First-principles data

| Crystal | System | Functional | Remark | ²⁷Al isotropic hyperfine coupling constant [MHz] | ²⁷Al anisotropic hyperfine constant b (A∥ = a + 2b) [MHz] |
|---|---|---|---|---|---|
| w-AlN | Ta_Al, charge -1, spin 3/2, about Cs symmetry, nucleus: Al with 4 N at 1.85 to 1.91 Å, 3.34 Å from the atom with the most spin | PBEsol on HSE06 geometries | sensitive to the k-mesh; the isotropic part lacks core polarization | 12.6 | 0.61 |